Calculations on the initial uptake of MoF6 with no inhibitor on θ-TaN(0001), with a full layer of NH in the places of the next N versus amorphous Si3N4 with 4.3 NH2 and 4.3 NH per nm² (precursor at 10 Pa) with transition-state theory on optB88-vdW//r2SCAN+rVV10 (no better than guessing on published processes) (remark: r2SCAN+rVV10 missed its lab check on sticking probabilities; first steps on ideal surfaces, not a film's selectivity; one patch of a glass that a learned potential made; the limits are for a further step that takes 1 s or no time; the slab has a lower form; this approach missed its lab check on selectivity; uptake on NH-covered TaN may be too high) yield a lower limit of log10 of the uptake rate on NH-covered TaN over that on Si3N4 (250 °C) of -5.3, a lower limit of log10 of the uptake rate on NH-covered TaN over that on Si3N4 (550 °C) of -4.1, a upper limit of log10 of the uptake rate on NH-covered TaN over that on Si3N4 (250 °C) of 0.5 and a upper limit of log10 of the uptake rate on NH-covered TaN over that on Si3N4 (550 °C) of -3.1.